DFT results

At the r2SCAN level, cubic TiBe4PbO7 in F-43m shows a bulk modulus K of 209 GPa.

According to r2SCAN+U, tetragonal Ba24Co7O40N in P-4m2 has a bulk modulus K of 76 GPa.

According to r2SCAN+rVV10, Cu3In5As2Se6 in I-43m has a bulk modulus K of 62 GPa.

At the r2SCAN level, CaPdInPb in Cmc21 shows a bulk modulus K of 60 GPa.

According to r2SCAN, monoclinic Re2MoCa2O12 in C2/c has a bulk modulus K of 43 GPa.

At the r2SCAN+rVV10 level, rhombohedral AlVO4 (aluminum vanadate) in R-3 shows a bulk modulus K of 64 GPa.

According to r2SCAN, monoclinic Ti5Fe2MgLi2N10 in Cm has a bulk modulus K of 206 GPa.

At the r2SCAN level, cubic GaIn2O4 in Fd-3m shows a bulk modulus K of 159 GPa.

According to r2SCAN, SrCaU2O8 in P2/m has a bulk modulus K of 150 GPa.

According to r2SCAN+rVV10, monoclinic Be3ZnSe4 in C2 has a bulk modulus K of 78 GPa.

According to r2SCAN, trigonal Th2YN2 in P-3m1 has a bulk modulus K of 96 GPa.

According to r2SCAN, Co3Ge in Fm-3m has a bulk modulus K of 198 GPa.